Calculated properties

## AgAuBr3Cl (Cc)
r²SCAN+rVV10 results
volumetric mass density: 6.25 g/cm³
energy above the lowest-energy combination of other phases: 41 meV atom⁻¹
atomisation energy per atom: 2.45 eV atom⁻¹